Simulation summary

r2SCAN meta-GGA run on orthorhombic Co3Ir (space group Pmmn, No. 59) finished: Bader volume averaged over Co sites = 10.1 Å3, Bader volume averaged over Ir sites = 16.8 Å3
r2SCAN meta-GGA run on orthorhombic La5Ge4 (space group Pnma, No. 62) finished: Bader volume averaged over La sites = 24.9 Å3, Bader volume averaged over Ge sites = 34.0 Å3
r2SCAN meta-GGA run on tetragonal La4Ni (space group I4/m, No. 87) finished: Bader volume averaged over La sites = 33.2 Å3, Bader volume averaged over Ni sites = 26.3 Å3
r2SCAN meta-GGA run on Ba2SnF8 (space group C2/m) finished: Bader volume averaged over Ba sites = 24.6 Å3, Bader volume averaged over Sn sites = 9.3 Å3, Bader volume averaged over F sites = 16.9 Å3
r2SCAN+rVV10 run on monoclinic Tl3AcSc2Te6 (space group C2/m, No. 12) finished: Bader volume averaged over Tl sites = 32.2 Å3, Bader volume averaged over Sc sites = 12.3 Å3, Bader volume averaged over Ac sites = 26.9 Å3, Bader volume averaged over Te sites = 43.2 Å3
r2SCAN meta-GGA run on rhombohedral MgMnSc4S8 (space group R3m, No. 160) finished: Bader volume averaged over Mg sites = 6.5 Å3, Bader volume averaged over Mn sites = 11.5 Å3, Bader volume averaged over Sc sites = 10.6 Å3, Bader volume averaged over S sites = 30.4 Å3
r2SCAN+rVV10 run on triclinic C8H16CuN8Pt (space group P-1, No. 2) finished: Bader volume averaged over Cu sites = 9.9 Å3, Bader volume averaged over Pt sites = 22.3 Å3, Bader volume averaged over C sites = 9.4 Å3, Bader volume averaged over N sites = 16.8 Å3, Bader volume averaged over H sites = 5.1 Å3
r2SCAN meta-GGA run on Y3Cu4Ga2 (space group C2/m) finished: Bader volume averaged over Y sites = 15.8 Å3, Bader volume averaged over Cu sites = 19.6 Å3, Bader volume averaged over Ga sites = 21.5 Å3
r2SCAN meta-GGA run on Sc3Co2In3 (space group P-62m) finished: Bader volume averaged over Sc sites = 11.7 Å3, Bader volume averaged over Co sites = 20.4 Å3, Bader volume averaged over In sites = 25.9 Å3
r2SCAN meta-GGA run on cubic HfCoRuIn (space group F-43m, No. 216) finished: Bader volume averaged over Hf sites = 13.1 Å3, Bader volume averaged over Co sites = 14.7 Å3, Bader volume averaged over Ru sites = 19.7 Å3, Bader volume averaged over In sites = 16.0 Å3
r2SCAN meta-GGA run on hexagonal InAl11O17 (space group P63/mmc, No. 194) finished: Bader volume averaged over In sites = 29.8 Å3, Bader volume averaged over Al sites = 3.3 Å3, Bader volume averaged over O sites = 14.1 Å3
r2SCAN meta-GGA run on monoclinic V2RuRh (space group C2/m, No. 12) finished: Bader volume averaged over V sites = 9.5 Å3, Bader volume averaged over Ru sites = 17.4 Å3, Bader volume averaged over Rh sites = 17.5 Å3